| Crystal | Symmetry | Case | Functional | Remark | Result |
|---|---|---|---|---|---|
| SiHCl3* on the Si-terminated hexagonal MoSi2(10-11) surface | - | - | rev-vdW-DF2 | this method missed its lab check on binding energies | Gibbs adsorption energy within the harmonic approximation at 200 °C and 10 Pa 0.78 eV; Gibbs adsorption energy within the harmonic approximation at 300 °C and 10 Pa 1.01 eV; Gibbs adsorption energy within the harmonic approximation at 400 °C and 10 Pa 1.24 eV |
| unpassivated silicon (100) in the p(2×2) tilted-dimer structure | - | N atom (bonded to 2 C and Zr; one of 2 alike) of intact adsorbed Zr(NMe2)4, coverage 0.85 per nm² | PBEsol ΔSCF on r2SCAN+rVV10 geometries | its lab check passed, but had no case like this | N 1s XPS binding energy referred to the vacuum level of the surface before adsorption and calibrated to a single measured peak 403.15 eV |
| Co(CH2CHCH2)(CO)2* → Co(CO)2* + CH2CHCH2* on Co(0001) | - | - | optB88-vdW//rev-vdW-DF2 | the same calculation in rev-vdW-DF2 missed its lab check | activation barrier relative to the adsorbed reactant 0.49 eV |
| wurtzite AlN with Ga on 66.7% of the cation sites | - | stress-free, one quasi-random Ga32Al16N48 cell | r2SCAN+rVV10 | - | static dielectric constant perpendicular to c at fixed strain 8.90; clamped static relative permittivity along the c axis 9.96 |
| gas-phase dissociation GaCl(OMe) → Ga(OMe) + Cl | - | - | CCSD(T)//ωB97X-D3(BJ) | not checked against measurements | bond dissociation energy (BDE) at 0 K 2.07 eV |
| B-Ta2O5 | C2/c, #15 | arsenic interstitial, in the growth that favours it most, with chemical potentials relative to the elements of 0 eV for As | r2SCAN with HSE06 band edges | a lower state may be missing; an unsure finite-size correction; not checked against measurements | defect formation energy at the valence band maximum (q = +5) -11.21 eV; defect formation energy at the valence band maximum (q = +4) -7.98 eV; formation energy ΔEf with the Fermi level at the center of the bandgap 0.64 eV |
| isolated slab with 8 metal-atom layers built from bulk ferroelectric Pca21 ZrO2 in the (110) orientation | - | polar axis c, at -3% biaxial strain, bare | r2SCAN+rVV10 | not checked against measurements; it may have no barrier to the lower form; only metastable | average bond length in cation layer 1 from the surface with the higher vacuum level 2.115 Å; average bond length in cation layer 2 from the surface with the higher vacuum level 2.113 Å; average bond length in cation layer 3 from the surface with the higher vacuum level 2.149 Å; average bond length in cation layer 4 from the surface with the higher vacuum level 2.108 Å; average bond length in cation layer 5 from the surface with the higher vacuum level 2.119 Å; average bond length in cation layer 6 from the surface with the higher vacuum level 2.121 Å |
| C | Fd-3m, #227 | oxygen interstitial, neutral, 1e20 defects/cm³, 300 K, relaxation-time approximation | PBEsol (partly with r2SCAN force constants) + T-matrix and Boltzmann transport | the same calculation in r2SCAN missed its lab check; from a small supercell, whose images affect the defect strongly | phonon frequency f_50 at 50% of the accumulated κph 7.9 THz; phonon mean free path at 50% cumulative thermal conductivity 990 nm |